First-principles data

| formula | symmetry | system | theory | remark | result |
|---|---|---|---|---|---|
| Mo | Im-3m, #229 | Cl_Mo-O_i pair, 108-atom host supercell | r²SCAN | not checked against measurements; the interaction reaches far, so further shells and periodic images may matter | Eb of the most stable configuration found (Eb > 0 for attraction) 2.047 eV |
| monoclinic ZrO2 | - | Ca_Zr-V_O complex, charge +1, spin 1/2, on the O site with 3 Zr at a mean 2.09 Å, about C1 symmetry, nucleus: O with 2 Zr at 2.15 to 2.25 Å and 1 Ca at 2.27 Å, with the most spin | HSE | this charge is never the stable one | ¹⁷O Fermi contact term -45.0 MHz; anisotropic ¹⁷O hyperfine coupling constant b (A∥ = a + 2b) -123 MHz; CQ(¹⁷O) -14.7 MHz; nuclear quadrupole coupling asymmetry η 0.05; atomic spin population (Voronoi partitioning) 0.836 electrons; Ns↑ − Ns↓ in the atom's PAW sphere 0.012 electrons |
| dried a-SiO2 with strained, exposed Si atoms and 1.4 free OH groups per nm² | - | C atom (bonded to 3 H and O; one of 3 alike) of intact adsorbed Si(nPr)(OMe)3, θ = 0.69 nm⁻² | PBEsol ΔSCF on r2SCAN+rVV10 geometries | not checked against measurements; one small patch, and a learned potential made the glass; the surface is metastable, as it has a lower form | core-level C 1s binding-energy shift (relative to C bonded to 3 H and O in gaseous Si(nPr)(OMe)3, a mean over 3 such atoms) 0.64 eV |
| one B atom on free-standing monolayer h-BN with a four-atom hole (one N and its three neighbours) whose 6 rim atoms are replaced by O | - | - | rev-vdW-DF2 on r2SCAN+rVV10 geometries | barely checked against measurements | energy required to remove the atom from its most stable site to the free-atom state 2.47 eV; ΔE_trap at the deepest site (relative to a pristine-sheet adatom, negative if trapped) -1.81 eV |